Relaxed structures from a DFT study of interstitial Pt in Ga3AlP4 (P-43m)

They can include metastable forms and reference structures, such as a clean host or a free molecule. Learned potentials proposed many of the starting structures, and made any amorphous part.

A periodic cell (Al6Ga18P24Pt, charge -2), relaxed in r2SCAN with forces of up to 0.14 eV/Å left:
49
Lattice="-5.4595 -5.4595 5.4595 -5.4595 5.4595 5.4595 -5.4595 0 -10.9189" pbc="T T T"
P -6.82 -1.32 -9.511
Ga -8.223 -0.003 -8.145
P -9.589 -1.31 -6.726
P -6.847 1.314 -6.744
Ga -8.245 2.727 -5.469
Al -10.91 -5.445 -5.433
Ga -8.205 -2.731 -5.427
Al -5.467 -0.045 -5.43
P -6.845 -1.378 -4.055
P -4.089 1.306 -4.11
P -9.597 1.371 -4.07
P -9.504 -4.136 -4.044
P -12.157 -1.484 -3.923
Ga -13.614 0.023 -2.752
Ga -5.577 2.561 -2.831
Ga -5.474 -2.719 -2.695
Ga -8.263 -0.03 -2.709
Ga -2.706 -0.013 -2.716
Ga -10.921 2.739 -2.702
Ga -10.841 -2.881 -2.586
P -6.891 1.308 -1.351
P -9.55 -1.421 -1.284
P -4.109 -1.324 -1.345
P -12.273 1.385 -1.329
P -9.547 4.077 -1.344
Al -10.926 -0.007 0.036
Al -5.475 0.009 0.039
Ga -8.184 2.727 0.027
Ga -8.155 -2.745 0.065
P -12.314 -1.416 1.347
P -6.798 4.146 1.327
P -6.844 -1.313 1.429
P -9.575 1.387 1.397
P -4.102 1.362 1.392
Ga -5.426 2.833 2.69
Ga -5.494 -2.624 2.824
Ga -13.599 -0.024 2.776
Ga -8.23 0.018 2.798
P -9.709 -1.517 3.954
P -6.818 -4.101 4.116
P -12.249 1.365 4.137
P -6.775 1.499 4.064
Pt -8.205 -0.28 5.438
Al -10.801 0.003 5.45
Ga -8.198 -2.78 5.471
Al -5.573 0.021 5.519
Ga -8.191 2.781 5.489
P -9.602 1.489 6.911
P -9.548 -1.3 9.545

A periodic cell (Al6Ga18P24Pt, charge +1, atomic moments summing to 0.6 μB), relaxed in r2SCAN with forces of up to 0.20 eV/Å left:
49
Lattice="-5.4595 -5.4595 5.4595 -5.4595 5.4595 5.4595 -5.4595 0 -10.9189" pbc="T T T"
Ga -8.177 -0.083 -8.075
P -9.578 -1.417 -6.754
P -6.831 1.357 -6.815
P -9.547 4.068 -6.813
Al -10.915 0.026 -5.459
Al -5.487 -0.023 -5.471
Ga -8.187 2.71 -5.452
Ga -8.211 -2.789 -5.432
Al -10.902 5.412 -5.433
P -9.571 -4.127 -4.072
P -6.862 -1.374 -4.113
P -12.262 -1.318 -4.054
P -9.567 1.373 -4.103
P -4.137 1.356 -4.121
P -12.304 4.068 -4.071
Ga -2.734 -0.017 -2.862
Ga -8.235 -0.019 -2.764
Ga -10.928 -2.761 -2.727
Ga -10.93 2.71 -2.721
Ga -5.474 2.714 -2.734
P -6.849 -4.088 -1.374
P -9.58 -1.374 -1.382
P -4.112 -1.429 -1.373
P -12.297 1.353 -1.353
P -6.887 1.361 -1.414
P -9.575 4.091 -1.369
Pt -3.26 0.739 -0.313
Al -5.632 -0.062 -0.068
Ga -8.239 -2.753 -0.03
Al -10.942 -0.025 -0.01
Ga -8.227 2.713 -0.044
P -9.581 1.373 1.32
P -6.836 4.052 1.308
P -12.297 -1.376 1.364
P -6.901 -1.392 1.364
P -4.305 1.154 1.639
Ga -5.444 -2.653 2.687
Ga -13.661 -0.025 2.734
Ga -8.219 0.057 2.685
Ga -10.969 2.708 2.671
Ga -5.539 2.785 2.788
P -6.7 -4.199 3.977
P -9.6 -1.283 4.035
P -6.86 1.352 4.105
Ga -8.058 -2.435 5.312
Al -10.951 0.029 5.458
Ga -8.211 2.691 5.487
P -9.584 1.353 6.843
Ga -8.222 0.015 8.221

A periodic cell (Al6Ga18P24Pt, charge +2), relaxed in r2SCAN with forces of up to 0.14 eV/Å left:
49
Lattice="-5.4595 -5.4595 5.4595 -5.4595 5.4595 5.4595 -5.4595 0 -10.9189" pbc="T T T"
P -6.852 1.399 -6.795
Pt -7.959 -0.742 -6.026
Al -5.343 0.003 -5.424
Ga -8.229 2.759 -5.418
Ga -8.002 -3.055 -5.283
P -9.598 1.382 -4.069
P -9.571 -4.176 -4.038
P -6.765 -1.249 -3.995
Ga -10.856 -2.711 -2.74
Ga -2.746 -0.011 -2.747
Ga -8.229 0.061 -2.667
Ga -5.465 2.728 -2.717
Ga -10.948 2.752 -2.698
P -9.526 -1.388 -1.356
P -4.131 -1.341 -1.387
P -12.222 1.263 -1.385
P -6.834 1.396 -1.347
P -9.549 4.069 -1.342
Ga -8.17 -2.742 -0.015
Al -10.887 -0.07 0.014
Al -5.498 -0.001 -0.023
Ga -8.184 2.728 0.024
P -6.846 -1.359 1.337
P -9.535 1.328 1.345
P -4.163 1.403 1.332
P -9.528 -4.048 1.381
P -12.282 -1.379 1.379
P -6.835 4.096 1.371
Ga -2.654 0.11 2.508
Ga -5.54 -2.832 2.623
Ga -8.197 -0.021 2.733
Ga -10.876 2.618 2.741
Ga -13.628 -0.063 2.775
Ga -5.498 2.745 2.752
P -4.434 -1.226 3.952
P -6.845 -4.109 4.101
P -9.559 -1.369 4.092
P -12.283 1.34 4.101
P -6.89 1.4 4.084
P -4.104 4.084 4.093
Ga -8.199 -2.723 5.434
Ga -8.247 2.746 5.437
Al -5.461 5.438 5.43
Al -10.918 -0.026 5.461
Al -5.598 0.086 5.525
P -9.545 1.34 6.811
P -6.822 4.072 6.779
P -6.852 -1.414 6.852
Ga -8.212 -0.036 8.195

A periodic cell (Al6Ga18P24Pt, charge +2), relaxed in r2SCAN with forces of up to 0.18 eV/Å left:
49
Lattice="-5.4595 -5.4595 5.4595 -5.4595 5.4595 5.4595 -5.4595 0 -10.9189" pbc="T T T"
P -6.815 -1.351 -9.549
Ga -8.184 -0.017 -8.184
P -6.83 1.326 -6.81
P -9.568 4.032 -6.77
Ga -8.347 -2.76 -5.473
Al -5.435 -0.003 -5.457
Ga -8.212 2.637 -5.438
P -9.571 -4.141 -4.071
P -12.286 -1.418 -4.081
P -6.821 -1.334 -4.063
P -9.591 1.326 -4.077
P -4.089 1.327 -4.06
Ga -10.884 2.77 -2.769
Ga -10.94 -2.794 -2.724
Ga -8.265 0.012 -2.677
Ga -2.696 -0.011 -2.722
Ga -5.443 2.672 -2.711
Ga -5.537 -2.653 -2.487
P -9.55 -1.442 -1.364
P -6.802 1.313 -1.361
P -12.361 1.459 -1.45
P -9.522 4.091 -1.355
P -4.034 -1.348 -1.3
Al -11.127 -0.282 -0.138
Al -5.455 -0.012 0.045
Ga -8.033 2.811 -0.034
Ga -8.202 -2.778 0.059
Pt -11.189 1.997 0.565
P -12.339 -1.479 1.412
P -6.814 -1.402 1.377
P -4.094 1.344 1.392
P -6.747 4.122 1.403
P -9.255 1.506 1.51
Ga -13.626 -0.01 2.731
Ga -5.449 -2.755 2.759
Ga -8.138 -0.122 2.826
Ga -5.45 2.695 2.752
P -6.814 -4.108 4.107
P -9.567 -1.412 4.13
P -4.127 -1.329 4.1
P -6.826 1.355 4.125
P -12.298 1.322 4.168
Ga -8.196 -2.78 5.476
Al -10.86 0.005 5.502
Al -5.497 -0.02 5.493
Ga -8.151 2.712 5.505
Al -5.465 5.445 5.461
P -9.512 1.373 6.871
Ga -8.247 -0.147 8.186

A periodic cell (Al6Ga18P24Pt, charge +1, atomic moments summing to 0.6 μB), relaxed in r2SCAN with forces of up to 0.17 eV/Å left:
49
Lattice="-5.4595 -5.4595 5.4595 -5.4595 5.4595 5.4595 -5.4595 0 -10.9189" pbc="T T T"
P -6.798 -1.36 -9.505
Ga -8.171 -0.015 -8.155
P -9.502 -1.374 -6.773
P -6.828 1.381 -6.82
Al -5.499 0.009 -5.468
Ga -8.202 2.721 -5.46
Ga -8.156 -2.749 -5.421
Al -10.89 -0.021 -5.433
Al -10.895 5.446 -5.425
P -9.537 -4.097 -4.075
P -12.265 -1.368 -4.084
P -6.834 -1.339 -4.073
P -9.553 1.376 -4.083
P -4.117 1.297 -4.038
Ga -10.932 -2.745 -2.751
Ga -5.468 -2.65 -2.711
Ga -13.595 -0.027 -2.689
Ga -8.21 0.004 -2.734
Ga -2.684 -0.024 -2.686
Ga -10.907 2.721 -2.696
Ga -5.603 2.725 -2.696
P -9.595 -1.36 -1.408
P -14.996 -1.359 -1.349
P -4.052 -1.369 -1.335
P -6.871 1.344 -1.321
P -12.252 1.355 -1.326
P -9.552 4.114 -1.341
Ga -8.291 -2.853 -0.209
Al -10.89 -0.016 0.047
Al -5.382 0.065 -0.037
Ga -8.184 2.775 0.025
P -6.526 -1.465 1.308
P -12.312 -1.367 1.36
P -4.066 1.358 1.407
P -9.594 1.457 1.378
P -6.801 4.101 1.383
Pt -8.548 -1.988 2.094
Ga -13.659 -0.017 2.727
Ga -5.42 2.753 2.729
Ga -5.321 -2.803 2.802
Ga -8.334 0.281 2.929
P -6.788 -4.104 4.131
P -12.245 1.345 4.058
P -6.759 1.411 4.147
P -9.603 -1.414 4.21
Ga -8.149 -2.754 5.517
Al -10.929 0.047 5.513
Ga -8.153 2.75 5.52
P -9.471 1.323 6.848

A periodic cell (Al6Ga18P24Pt, charge +1, atomic moments summing to 0.6 μB), relaxed in r2SCAN with forces of up to 0.25 eV/Å left:
49
Lattice="-5.4595 -5.4595 5.4595 -5.4595 5.4595 5.4595 -5.4595 0 -10.9189" pbc="T T T"
P -6.842 -1.377 -9.519
P -9.471 3.949 -6.873
P -9.531 -1.331 -6.805
P -6.836 1.373 -6.824
Ga -8.203 -2.746 -5.452
Al -10.904 0.024 -5.464
Al -5.496 -0.019 -5.472
Ga -8.127 2.699 -5.351
Al -10.826 5.385 -5.268
P -12.239 -1.375 -4.112
P -6.843 -1.376 -4.092
P -9.564 1.363 -4.068
P -4.156 1.369 -4.136
P -9.521 -4.08 -4.016
Ga -2.834 -0.022 -2.794
Ga -10.915 -2.723 -2.69
Ga -13.506 -0.026 -2.706
Ga -8.193 -0.015 -2.723
Ga -10.907 2.727 -2.702
Ga -5.465 2.72 -2.722
P -6.831 -4.084 -1.352
P -4.12 -1.386 -1.371
P -6.838 1.365 -1.38
P -9.562 4.091 -1.351
P -9.56 -1.357 -1.348
P -12.257 1.373 -1.33
Ga -8.216 -2.747 -0.007
Al -10.903 0.003 0.026
Al -5.476 0.001 -0.041
Ga -8.197 2.714 -0.002
P -6.872 -1.33 1.321
P -4.113 1.33 1.347
P -12.27 -1.34 1.403
P -9.556 1.367 1.38
P -6.84 4.088 1.358
Ga -5.446 -2.546 2.678
Ga -8.211 0 2.739
Ga -2.74 0.025 2.739
Ga -10.938 2.716 2.722
Ga -5.48 2.674 2.696
Ga -13.636 -0.008 2.784
P -7.043 -3.986 3.989
P -9.566 -1.369 4.096
P -6.823 1.347 4.085
Al -10.941 -0.003 5.443
Ga -8.137 2.765 5.407
Ga -8.244 -2.682 5.537
P -9.532 1.386 6.741
Pt -10.539 0.501 8.818

A periodic cell (Al6Ga18P24Pt), relaxed in r2SCAN with forces of up to 0.21 eV/Å left:
49
Lattice="-5.4595 -5.4595 5.4595 -5.4595 5.4595 5.4595 -5.4595 0 -10.9189" pbc="T T T"
P -9.433 -1.319 -6.827
P -6.847 1.344 -6.828
Al -5.497 -0.024 -5.474
Ga -8.205 2.711 -5.464
Ga -8.151 -2.725 -5.442
Al -10.913 0.042 -5.447
P -9.581 -4.095 -4.097
P -6.811 -1.379 -4.064
P -9.552 1.364 -4.078
P -4.149 1.361 -4.132
P -12.335 -1.33 -3.983
Ga -2.858 -0.088 -2.826
Ga -5.501 2.716 -2.751
Ga -10.94 -2.727 -2.693
Ga -8.2 -0.022 -2.732
Ga -10.934 2.708 -2.724
P -9.56 -1.37 -1.357
P -4.136 -1.413 -1.361
P -12.289 1.35 -1.353
P -6.844 1.35 -1.381
P -9.579 4.071 -1.358
Ga -8.216 -2.746 -0.018
Al -10.932 -0.019 0.005
Al -5.49 -0.019 -0.024
Al -0.04 -0.017 -0.016
Ga -8.213 2.694 -0.015
P -6.865 -1.37 1.328
P -6.855 4.059 1.34
P -12.31 -1.376 1.352
P -9.57 1.342 1.369
P -4.158 1.343 1.37
Ga -5.501 -2.775 2.6
Ga -13.688 -0.028 2.72
Ga -8.203 -0.024 2.734
Ga -2.712 0.027 2.655
Ga -10.944 2.681 2.743
Ga -5.499 2.724 2.738
P -6.943 -4.279 4.02
P -9.61 -1.372 4.07
P -12.325 1.337 4.091
P -6.846 1.353 4.09
P -4.126 4.071 4.107
Pt -5.89 -2.4 5.011
Ga -8.33 -2.756 5.45
Al -10.963 -0.02 5.446
Ga -8.192 2.718 5.45
P -9.566 1.336 6.79
P -6.827 4.066 6.819
Ga -8.266 0.033 8.244

A periodic cell (Al6Ga18P24Pt), relaxed in r2SCAN with forces of up to 0.14 eV/Å left:
49
Lattice="-5.4595 -5.4595 5.4595 -5.4595 5.4595 5.4595 -5.4595 0 -10.9189" pbc="T T T"
P -6.825 1.303 -6.862
Ga -8.202 -2.756 -5.466
Al -5.473 -0.037 -5.47
Ga -8.286 2.587 -5.546
Al -10.908 5.413 -5.466
P -9.573 -4.107 -4.106
P -12.29 -1.4 -4.086
P -6.843 -1.389 -4.108
P -9.596 1.296 -4.087
P -4.111 1.319 -4.095
Ga -10.924 -2.749 -2.723
Ga -5.475 -2.723 -2.721
Ga -8.197 -0.037 -2.731
Ga -2.72 -0.036 -2.743
Ga -10.936 2.697 -2.735
Ga -5.481 2.657 -2.743
P -9.585 -1.365 -1.362
P -4.082 -1.381 -1.371
P -12.296 1.345 -1.364
P -6.84 1.326 -1.365
P -9.572 4.061 -1.377
P -6.895 -4.028 -1.311
Al -10.966 -0.034 0.014
Al -5.463 -0.036 -0.015
Ga -8.19 2.715 -0.028
Ga -8.27 -2.693 0.06
P -12.404 -1.477 1.231
P -6.829 4.069 1.336
P -6.817 -1.386 1.365
P -9.544 1.346 1.363
P -4.116 1.301 1.385
Ga -5.456 -2.765 2.715
Ga -2.736 -0.068 2.72
Ga -13.702 -0.027 2.712
Ga -5.475 2.713 2.704
Ga -8.153 -0.034 2.759
Pt -11.087 -0.238 2.854
P -6.798 -4.151 4.077
P -4.11 -1.402 4.092
P -6.814 1.36 4.098
P -4.108 4.062 4.06
P -9.441 -1.459 4.164
Al -10.914 -0.018 5.447
Al -5.485 -0.047 5.449
Ga -8.136 -2.861 5.523
Ga -8.195 2.703 5.452
P -9.551 1.337 6.812
P -6.824 4.056 6.808
Ga -8.19 -0.023 8.184

A periodic cell (Al6Ga18P24Pt, charge -1, atomic moments summing to 0.5 μB), relaxed in r2SCAN with forces of up to 0.13 eV/Å left:
49
Lattice="-5.4595 -5.4595 5.4595 -5.4595 5.4595 5.4595 -5.4595 0 -10.9189" pbc="T T T"
Ga -8.173 -0.065 -8.179
P -6.829 1.321 -6.818
P -9.56 4.031 -6.782
Ga -8.208 -2.772 -5.457
Al -5.419 -0.013 -5.466
Ga -8.179 2.679 -5.433
Pt -2.779 -0.072 -5.302
P -9.602 -4.112 -4.099
P -6.83 -1.373 -4.14
P -9.56 1.286 -4.121
P -4.228 1.453 -3.997
Ga -5.45 -2.698 -2.784
Ga -10.991 2.587 -2.79
Ga -10.955 -2.763 -2.72
Ga -8.193 -0.053 -2.736
Ga -2.747 -0.028 -2.714
Ga -5.562 2.804 -2.612
P -6.813 -4.06 -1.421
P -9.583 -1.389 -1.374
P -4.116 -1.385 -1.366
P -12.34 1.29 -1.359
P -9.637 3.977 -1.446
P -6.862 1.315 -1.345
Ga -8.235 -2.743 0.02
Al -10.936 -0.036 0.008
Al -5.488 -0.043 0.008
Ga -8.199 2.688 0.026
P -12.319 -1.365 1.383
P -6.851 -1.392 1.382
P -9.578 1.326 1.37
P -4.082 1.28 1.375
P -6.731 3.928 1.486
Ga -5.482 -2.763 2.737
Ga -13.701 -0.014 2.732
Ga -8.234 -0.048 2.74
Ga -5.396 2.557 2.846
P -6.843 -4.12 4.103
P -4.107 -1.416 4.093
P -6.867 1.275 4.144
P -9.59 -1.355 4.162
Ga -8.223 -2.773 5.471
Al -5.48 -0.077 5.471
Al -11.015 -0.032 5.501
Ga -8.238 2.679 5.455
Al -5.489 5.417 5.463
P -6.861 -1.414 6.837
P -9.604 1.327 6.833
P -6.849 4.021 6.803
Ga -8.247 -0.054 8.187

A periodic cell (Al6Ga18P24Pt, charge -1, atomic moments summing to 0.5 μB), relaxed in r2SCAN with forces of up to 0.13 eV/Å left:
49
Lattice="-5.4595 -5.4595 5.4595 -5.4595 5.4595 5.4595 -5.4595 0 -10.9189" pbc="T T T"
Al -5.465 -0.002 -10.889
Ga -8.184 -0.052 -8.135
P -9.575 -1.386 -6.784
P -6.843 1.348 -6.788
Ga -8.198 -2.75 -5.45
Al -5.474 0.006 -5.43
Ga -8.194 2.745 -5.439
P -9.569 -4.096 -4.069
P -6.827 -1.4 -4.102
P -9.591 1.37 -4.115
P -12.284 4.085 -4.077
P -12.275 -1.335 -4.045
Ga -8.318 -0.117 -2.824
Ga -10.948 -2.747 -2.698
Ga -5.469 -2.734 -2.693
Ga -13.654 0.014 -2.706
Ga -10.919 2.736 -2.714
Ga -5.501 2.734 -2.741
Ga -2.829 0.079 -2.613
P -6.966 1.227 -1.465
P -12.278 1.362 -1.355
P -9.574 4.119 -1.352
P -6.824 -4.101 -1.335
P -9.592 -1.407 -1.328
P -4.14 -1.361 -1.304
P -15.006 -1.341 -1.334
Pt -5.659 2.849 -0.192
Ga -8.176 -2.732 0.029
Al -10.927 0.004 0.014
Al -5.498 0.072 -0.004
Ga -8.228 2.74 -0.001
P -9.575 -4.07 1.387
P -6.796 -1.359 1.361
P -12.308 -1.334 1.382
P -4.069 1.349 1.423
P -9.571 1.391 1.367
P -6.906 4.189 1.494
Ga -8.131 0.073 2.663
Ga -5.476 -2.737 2.751
Ga -13.661 0.016 2.757
Ga -5.464 2.765 2.755
P -6.833 -4.079 4.147
P -9.446 -1.277 4.065
P -6.827 1.395 4.104
Ga -8.171 -2.686 5.502
Al -10.919 -0.017 5.489
Al -5.487 0.003 5.458
Ga -8.21 2.73 5.483
P -9.566 1.366 6.851

A periodic cell (Al6Ga18P24Pt, charge -2), relaxed in r2SCAN with forces of up to 0.11 eV/Å left:
49
Lattice="-5.4595 -5.4595 5.4595 -5.4595 5.4595 5.4595 -5.4595 0 -10.9189" pbc="T T T"
P -6.814 -1.35 -9.524
Ga -8.185 0.005 -8.145
P -6.797 1.354 -6.771
P -9.544 -1.335 -6.746
Al -10.888 -5.446 -5.404
Ga -8.171 -2.685 -5.391
Al -10.901 0.034 -5.385
Al -5.427 -0.017 -5.441
Ga -8.146 2.768 -5.439
P -9.506 1.408 -4.072
P -9.526 -4.069 -4.034
P -6.79 -1.357 -4.035
P -12.135 -1.22 -3.893
Ga -2.64 -0.109 -2.803
Ga -8.194 0 -2.702
Ga -10.9 2.746 -2.713
Ga -5.407 2.651 -2.734
Ga -10.899 -2.715 -2.649
Ga -13.609 0.057 -2.633
P -4.039 -1.402 -1.36
P -6.831 1.355 -1.369
P -9.528 4.12 -1.38
P -9.521 -1.361 -1.302
P -14.984 -1.333 -1.293
P -12.249 1.436 -1.276
Ga -3.506 1.805 -0.918
Ga -8.128 -2.718 0.027
Al -10.892 0.02 0.032
Al -5.353 0.069 -0.006
Ga -8.171 2.74 -0.05
P -9.485 -4.137 1.331
P -6.747 -1.337 1.35
P -9.516 1.417 1.335
P -6.763 4.018 1.316
P -12.243 -1.36 1.377
P -4.054 1.41 1.477
Ga -8.109 0.072 2.661
Ga -5.434 -2.683 2.773
Ga -13.582 0.021 2.757
Ga -10.885 2.689 2.78
Ga -5.423 2.745 2.787
P -9.627 -1.166 3.888
P -6.711 -4.199 4.016
P -6.791 1.367 4.125
P -12.225 1.346 4.182
Al -10.774 -0.036 5.545
Ga -8.166 2.703 5.482
Pt -8.633 -1.673 5.896
P -9.514 1.425 6.91

A periodic cell (Al6Ga18P24Pt, charge -2), relaxed in r2SCAN:
49
Lattice="-5.4595 -5.4595 5.4595 -5.4595 5.4595 5.4595 -5.4595 0 -10.9189" pbc="T T T"
P -9.55 -1.432 -6.754
P -6.893 1.297 -6.817
P -9.553 4.063 -6.815
Ga -8.16 -2.755 -5.401
Al -10.931 -0.023 -5.435
Al -5.479 -0.005 -5.43
Ga -8.19 2.713 -5.442
Al -10.933 5.398 -5.44
P -9.558 -4.164 -4.121
P -9.583 1.374 -4.074
P -4.105 1.351 -4.08
P -12.309 4.064 -4.066
P -6.852 -1.322 -4.037
Ga -11.033 -2.903 -2.83
Ga -13.602 -0.043 -2.698
Ga -8.24 0.004 -2.669
Ga -2.772 -0.021 -2.693
Ga -10.94 2.725 -2.703
Ga -5.512 -2.638 -2.637
P -9.711 -1.52 -1.492
P -6.782 1.487 -1.413
P -9.574 4.12 -1.357
P -4.136 -1.329 -1.274
P -12.26 1.35 -1.333
Ga -8.202 -2.761 0.016
Pt -8.182 -0.228 -0.007
Al -10.816 -0.004 -0.009
Ga -8.2 2.763 0.019
Al -5.583 -0.001 0.051
P -12.268 -1.328 1.322
P -4.145 1.349 1.379
P -9.617 1.483 1.448
P -6.83 4.12 1.402
P -6.705 -1.516 1.533
Ga -10.888 -2.642 2.678
Ga -13.633 -0.019 2.735
Ga -8.162 0.009 2.701
Ga -2.801 -0.043 2.74
Ga -5.466 2.722 2.746
Ga -5.382 -2.897 2.872
P -9.555 -1.315 4.078
P -12.293 1.35 4.116
P -6.82 1.368 4.118
P -6.853 -4.164 4.167
Ga -8.253 -2.752 5.442
Al -10.924 -0.002 5.477
Ga -8.212 2.709 5.483
P -6.856 -1.434 6.794
P -9.513 1.304 6.867

A periodic cell (Al6Ga18P24Pt), relaxed in r2SCAN with forces of up to 0.16 eV/Å left:
49
Lattice="-5.4595 -5.4595 5.4595 -5.4595 5.4595 5.4595 -5.4595 0 -10.9189" pbc="T T T"
Ga -8.184 -0.039 -8.177
P -9.54 -1.37 -6.783
P -6.831 1.289 -6.771
P -9.545 4.065 -6.815
Ga -8.187 2.704 -5.453
Ga -8.173 -2.75 -5.442
Al -5.438 -0.068 -5.445
Al -10.929 -0.039 -5.41
Al -10.901 5.429 -5.444
P -9.504 -4.155 -4.089
P -6.816 -1.396 -4.072
P -9.547 1.344 -4.086
P -4.058 1.307 -4.119
P -12.263 4.076 -4.077
P -12.115 -1.484 -3.945
Ga -5.497 2.602 -2.787
Ga -13.619 -0.026 -2.681
Ga -8.2 -0.04 -2.728
Ga -2.702 -0.038 -2.737
Ga -10.9 2.707 -2.722
Ga -10.816 -2.89 -2.603
P -4.083 -1.378 -1.375
P -6.837 1.311 -1.353
P -12.265 1.358 -1.352
P -9.528 4.064 -1.37
P -9.522 -1.398 -1.325
Ga -8.146 -2.756 0.02
Al -10.907 -0.024 0.004
Al -5.44 -0.028 0
Ga -8.17 2.713 0.001
P -12.266 -1.405 1.352
P -6.798 -1.381 1.376
P -4.085 1.329 1.382
P -9.555 1.365 1.352
P -6.793 4.074 1.353
Ga -13.603 -0.047 2.737
Ga -8.205 -0.02 2.692
Ga -10.909 2.706 2.742
Ga -5.431 2.72 2.714
Ga -5.488 -2.705 2.817
P -9.617 -1.438 3.986
P -6.818 -4.138 4.111
P -12.264 1.34 4.098
P -6.811 1.357 4.082
Al -10.891 -0.021 5.445
Ga -8.15 -2.801 5.503
Ga -8.186 2.741 5.472
Pt -8.237 -0.272 5.626
P -9.595 1.42 6.873

A periodic cell (Al6Ga18P24Pt, charge +2), relaxed in r2SCAN with forces of up to 0.14 eV/Å left:
49
Lattice="-5.4595 -5.4595 5.4595 -5.4595 5.4595 5.4595 -5.4595 0 -10.9189" pbc="T T T"
P -6.846 1.339 -6.843
Ga -8.026 -2.454 -5.617
Al -5.44 0.061 -5.456
Ga -8.224 2.69 -5.504
P -9.896 -4.061 -4.164
P -6.748 -1.307 -4.076
P -9.536 1.35 -4.1
Ga -2.749 -0.02 -2.763
Ga -10.832 2.761 -2.771
Ga -8.156 0.024 -2.746
Ga -10.995 -2.633 -2.634
P -9.487 -1.367 -1.385
P -4.09 -1.366 -1.376
P -12.275 1.332 -1.408
P -6.817 1.384 -1.371
P -9.559 4.068 -1.305
Ga -8.152 -2.716 0.023
Al -10.781 -0.008 0.007
Al -5.447 -0.005 -0.017
Ga -8.153 2.707 0.04
Pt -13.395 0.65 0.695
P -9.533 -4.064 1.348
P -12.236 -1.431 1.281
P -4.097 1.365 1.336
P -6.801 -1.355 1.368
P -9.512 1.359 1.393
P -6.814 4.093 1.365
Ga -5.468 -2.747 2.719
Ga -8.145 -0.004 2.742
Ga -2.747 0.009 2.677
Ga -10.889 2.714 2.725
Ga -5.466 2.704 2.707
Ga -10.814 -2.746 2.818
Ga -13.428 -0.186 3.015
P -6.871 -4.095 4.044
P -9.51 -1.332 4.123
P -4.138 -1.325 4.064
P -6.814 1.369 4.097
P -4.115 4.072 4.064
P -12.2 1.386 4.168
Ga -8.206 2.704 5.433
Al -5.596 5.369 5.356
Ga -8.184 -2.748 5.455
Al -10.875 -0.009 5.512
Al -5.475 0.018 5.471
P -6.835 -1.363 6.81
P -9.543 1.377 6.839
P -6.857 4.039 6.845
Ga -8.222 -0.019 8.154

A periodic cell (Al6Ga18P24Pt, charge +2), relaxed in r2SCAN:
49
Lattice="-5.4595 -5.4595 5.4595 -5.4595 5.4595 5.4595 -5.4595 0 -10.9189" pbc="T T T"
P -6.857 -1.402 -9.47
P -6.893 1.364 -6.747
Ga -8.489 -2.71 -5.478
Al -5.481 -0.031 -5.457
Al -10.953 0.035 -5.407
Ga -8.265 2.777 -5.434
P -9.82 -4.095 -4.067
P -6.816 -1.495 -4.099
P -9.559 1.364 -4.034
Ga -2.69 0.034 -2.788
Ga -11.07 -2.707 -2.673
Ga -8.164 -0.039 -2.735
Ga -10.934 2.706 -2.647
P -6.746 1.362 -1.451
P -9.535 -1.418 -1.433
P -3.977 -1.308 -1.334
P -9.569 4.032 -1.288
P -12.34 1.353 -1.231
Ga -8.164 -2.748 -0.087
Ga -8.03 2.737 -0.05
Al -10.697 -0.024 -0.033
Al -5.425 0.016 -0.026
Al -0.133 -0.047 -0.004
P -9.539 -4.097 1.3
P -6.787 -1.399 1.285
P -9.312 1.354 1.323
P -6.761 4.132 1.324
P -12.281 -1.253 1.357
Pt -12.267 1.343 1.361
P -4.093 1.375 1.365
Ga -10.837 -2.681 2.695
Ga -5.484 -2.746 2.693
Ga -13.923 -0.031 2.746
Ga -8.063 -0.044 2.725
Ga -5.456 2.731 2.719
Ga -10.608 2.761 2.746
Ga -2.762 0.017 2.755
P -12.225 1.359 3.955
P -6.845 -4.074 4.077
P -9.482 -1.359 4.057
P -4.202 -1.311 4.066
P -6.8 1.382 4.104
P -4.167 4.098 4.128
Al -10.85 -0.017 5.39
Ga -8.191 -2.726 5.466
Ga -8.159 2.709 5.496
P -9.556 1.37 6.824
P -6.881 -1.326 6.862
Ga -8.27 -0.027 8.244

A periodic cell (Al6Ga18P24Pt), relaxed in r2SCAN with forces of up to 0.17 eV/Å left:
49
Lattice="-5.4595 -5.4595 5.4595 -5.4595 5.4595 5.4595 -5.4595 0 -10.9189" pbc="T T T"
Ga -8.161 0.001 -8.204
P -6.807 1.353 -6.833
P -9.513 4.055 -6.835
Ga -8.215 -2.732 -5.599
Al -5.42 0.012 -5.483
Ga -8.169 2.684 -5.462
Al -10.911 0.001 -5.438
P -9.689 -4.127 -4.149
P -6.784 -1.276 -4.109
P -9.54 1.357 -4.087
P -12.278 4.068 -4.091
Pt -7.682 -3.336 -3.225
Ga -10.935 -2.714 -2.73
Ga -8.179 0.01 -2.708
Ga -2.695 0.007 -2.739
Ga -10.914 2.706 -2.741
Ga -5.431 2.687 -2.723
P -12.269 1.339 -1.391
P -9.558 -1.356 -1.338
P -4.034 -1.326 -1.323
P -6.801 1.358 -1.348
P -9.564 4.027 -1.318
Ga -8.17 -2.717 0.036
Al -10.932 0.019 0.05
Al -5.446 0.001 0.019
Ga -8.146 2.701 0.032
P -9.529 -4.108 1.367
P -12.255 -1.438 1.36
P -6.8 -1.356 1.386
P -9.502 1.344 1.391
P -4.072 1.36 1.365
P -6.797 4.071 1.389
Ga -5.449 -2.737 2.728
Ga -5.437 2.701 2.741
Ga -13.663 -0.194 2.752
Ga -8.15 -0.011 2.758
Ga -10.763 2.761 2.763
P -6.799 -4.109 4.086
P -9.517 -1.403 4.084
P -4.105 -1.328 4.068
P -6.808 1.361 4.118
P -12.195 1.357 4.242
Al -5.462 5.379 5.407
Ga -8.16 -2.757 5.456
Al -10.858 -0.076 5.479
Ga -8.182 2.705 5.483
P -6.827 -1.365 6.814
P -9.55 1.347 6.838
Ga -8.181 -0.012 8.179
